Computed values

CH2CHCH2* → CH2CHCH* + H* on Ni/Si-terminated NiSi(111); rev-vdW-DF2 (remark: not checked against measurements); ΔE_rxn (species adsorbed separately): 0.37 eV